Simulation summary

substitutional F at the O site in amorphous InGaZnO$_{4}$, O site with d(O–Ga) = 1.82 Å and d(O–In) = 2.10, 2.11 Å in the defect-free cell
functional: DD-PBE0
remark: a learned potential made the glass; not checked against measurements; one site in one model; includes a lasting rearrangement of the glass
transition level below conduction band (+1/-1): -0.48 eV